Computed values

## monoclinic HfO2 [P21/c], Cr on Hf's site, net spin 1 μB at charge +1 and 2 μB at charge 0
HISS results
mass-weighted atomic displacement between the relaxed +1 and 0 charge states: 3.37 amu^½ Å
ΔR_max between charge states +1 and 0: 0.26 Å

## freestanding anatase (I41/amd) TiO2 (100) slab with 8 cation layers, 2×1 cell, with 4 × (O replaced by 2 F) on each face per 72 Å² cell
PBEsol on r2SCAN+rVV10 geometries results
remark: not checked against measurements
surface energy (mean of both faces, relative to the crystal and free HF and H2O at 0 K): -0.55 J m-2
energy of the exchange reaction between the bare film and HF, evolving H2O, per O replaced by 2 F (negative if exothermic): -1.393 eV
unsigned vacuum potential jump ΔV_vac between opposite faces: 0.00 eV

## non-crystalline InGaZnO4, O atom (bonded to 1 In and 2 Ga; 3.86 Å from the defect) at an O vacancy (charge +2; the missing O was bonded to 2 In and 1 Zn; nearest metals Zn at 2.1 Å, In at 2.2 Å, In at 2.4 Å, Ga at 3.1 Å and Ga at 3.4 Å)
HSE06 on r2SCAN geometries results
remark: such values missed their lab check; a learned potential made the glass
C_Q(¹⁷O): 5.60 MHz

## P-substituted 2H-WS2 (P63/mmc, 1.56% of S replaced, N_P = 5.7×10²⁰ cm⁻³), bulk layered material, ordered neutral dopants, lattice constants fixed at pristine r2SCAN+rVV10 values, SOC neglected
HSE06 on r2SCAN+rVV10 geometries results
remark: not checked against measurements
M_rms·V_cell for dopant scattering of holes (q = 0.57 Å⁻¹, states 0.52 eV from Ev): 130 eV Å³